compound; symmetry; case; theory; remark; result
hexagonal ruthenium; P6₃/mmc, #194; Br at a vacancy trap site, Br next to 12 Ru; PBEsol on rescaled r²SCAN geometries; "not checked against measurements; the small cell strains the interstitial, raising its energy"; "interstitial Br–vacancy binding energy without zero-point correction (positive = attractive) 8.80 eV; energy released when the vacancy captures an interstitial Br atom (positive if exothermic, with r²SCAN zero-point correction) 8.84 eV"
cubic nickel monoaluminide; Pm-3m, #221; Br at a vacancy trap on the Ni sublattice, Br next to 8 Al and 6 Ni; DFT (r2SCAN); "not checked against measurements; the small cell strains the interstitial, raising its energy"; "interstitial Br–vacancy binding energy without zero-point correction (positive = attractive) 3.91 eV; vacancy trapping energy of interstitial bromine with zero-point correction (positive when trapping is favorable) 3.93 eV"